Calculated properties

At the DFT-r2SCAN level, LaPtGe3 (I4mm) (+1.5% uniaxial strain along [001]) (remark: without LO-TO splitting) shows a top optical phonon of 228 cm⁻¹.
According to DFT-r2SCAN, tetragonal Ru2Co2PtNi (P4/mmm, tetragonal) has a volume of 12.8 Å³ per atom.
At the DFT-PBEsol level, orthorhombic Ti2MoAu (Ama2, orthorhombic) shows a shear modulus (Hill average) of 79.57 GPa, a Young's modulus (Hill average) of 209.1 GPa, a Poisson's ratio (Hill average) of 0.314, a longitudinal speed of sound in a polycrystal of 5.357 km/s, a transverse speed of sound in a polycrystal of 2.791 km/s and an elastic Debye temperature of 370.6 K.
According to DFT-PBEsol, tetragonal CuAl3P2Te2 (P-4m2, tetragonal) has an energy of formation of -0.40 eV per atom.
At the PBEsol+SOC level, orthorhombic Sr2Fe2MnCoSi4 (C222, orthorhombic) shows a density of states within about 0.4 eV of the Fermi level of 0.830 states/eV per atom, a largest spin moment on one atom of 1.593 μB and a largest orbital moment on one atom, in size of 0.014 μB.
According to PBEsol+D3(BJ), LiNbO3-type ZnSnO3 (R3c) (+2.25% uniaxial strain along [0001]) has a theoretical smallest direct gap of 1.194 eV. In experiments on unstrained ZnSnO3 (R3c), the band gap is 3.4 eV.
According to DFT-PBEsol, Li2CN2 (I4/mmm) has a hole mass (harmonic mean over directions) of 1.107 m_e.
According to PET-OMat-S (machine-learned potential), tetragonal MgZn2Se3 (I-4m2, tetragonal) has an elastic constant C44 of 30.06 GPa, a Poisson's ratio (Hill average) of 0.307, a longitudinal speed of sound in a polycrystal of 4.327 km/s, a transverse speed of sound in a polycrystal of 2.283 km/s and an elastic Debye temperature of 260.9 K.